the dissociative attachment of a free electron to MgI(NH$_{2}$) (gas phase, products Mg(NH$_{2}$)⁻ and I) was studied in CCSD(T)//ωB97X-D3(BJ) (remark: not checked against measurements), where its thermochemical onset at 0 K equals 2.40 eV.